Computed values

Ge3Nb4Si5Ti4 (Pm, #6), neutral vacant Nb site (Va_Nb) (next to 4 Ge, 2 Nb, 4 Si and 2 Ti), supercell of 32 atoms by r2SCAN -> mean outward shift of the defect site's first shell of neighbours -0.053 Å, largest shift of a host atom 0.374 Å
LaNi3Zn2 (P6/mmm, #191), neutral vacant La site (Va_La), supercell of 36 atoms by r2SCAN -> mean outward shift of the defect site's first shell of neighbours 0.028 Å, largest shift of a host atom 1.382 Å
BaPtAl2 (R3m), neutral Al vacancy (site 2 of 2), 32-atom cell by r2SCAN -> mean outward shift of the defect site's first shell of neighbours -0.031 Å, largest shift of a host atom 0.259 Å
LaNi4Pd8 (I4/mmm, #139), neutral vacant Ni site (Va_Ni), supercell of 26 atoms by r2SCAN -> mean outward shift of the defect site's first shell of neighbours -0.012 Å, largest shift of a host atom 0.115 Å
Zr3C2S (P63/mmc), neutral S-on-C antisite, 48-atom cell by r2SCAN -> mean outward shift of the defect site's first shell of neighbours 0.148 Å, largest shift of a host atom 0.190 Å
Se4Te3 (C2/m, #12), neutral vacant Te site (Va_Te) (site 2 of 2), supercell of 35 atoms by r²SCAN+D3(BJ) -> mean outward shift of the defect site's first shell of neighbours -0.037 Å, largest shift of a host atom 0.596 Å
CrGaMg14 (P-6m2, #187), neutral vacant Mg site (Va_Mg) (next to 12 Mg), supercell of 32 atoms by PBEsol -> mean outward shift of the defect site's first shell of neighbours -0.033 Å, largest shift of a host atom 0.074 Å
Al4GaInSb6 (Pm, #6), neutral Al on the In site (Al_In), supercell of 48 atoms by r2SCAN -> mean outward shift of the defect site's first shell of neighbours -0.122 Å, largest shift of a host atom 0.125 Å
Ge2NbSi2W (P4mm, #99), neutral vacant Ge site (Va_Ge) (next to 4 Ge, 1 Nb, 1 Si and 4 W), supercell of 24 atoms by r2SCAN -> mean outward shift of the defect site's first shell of neighbours -0.026 Å, largest shift of a host atom 0.192 Å
InGa4BP6 (P3m1), neutral Ga-on-In antisite, 48-atom cell by r2SCAN -> mean outward shift of the defect site's first shell of neighbours -0.130 Å, largest shift of a host atom 0.185 Å
GaSbZr4 (P4/mcc, #124), neutral vacant Ga site (Va_Ga), supercell of 24 atoms by r2SCAN -> mean outward shift of the defect site's first shell of neighbours -0.005 Å, largest shift of a host atom 0.076 Å
Sc3Zn9Al2 (C2/m), neutral Zn-on-Al antisite, 28-atom cell by r2SCAN -> mean outward shift of the defect site's first shell of neighbours -0.017 Å, largest shift of a host atom 0.029 Å
RhCuAl2 (Fm-3m), neutral Rh vacancy, 32-atom cell by r2SCAN -> mean outward shift of the defect site's first shell of neighbours -0.038 Å, largest shift of a host atom 0.038 Å
BaMg11Zn (P-1), neutral Mg vacancy (next to 2 Ba, 9 Mg and 1 Zn), 26-atom cell by r2SCAN -> mean outward shift of the defect site's first shell of neighbours 0.000 Å, largest shift of a host atom 0.142 Å
Al2CrCuIr2Zr2 (P-4m2, #115), neutral Cu on the Ir site (Cu_Ir) (site 1 of 2), supercell of 32 atoms by r2SCAN -> mean outward shift of the defect site's first shell of neighbours -0.006 Å, largest shift of a host atom 0.082 Å
C3TaTiV (P3m1, #156), neutral vacant Ti site (Va_Ti), supercell of 24 atoms by r2SCAN -> mean outward shift of the defect site's first shell of neighbours 0.048 Å, largest shift of a host atom 0.103 Å